Simulation summary

TiPo in P63/mmc, (10-10) surface, ending in Po over 2 Ti
functional: r²SCAN
vacuum work function: 3.94 eV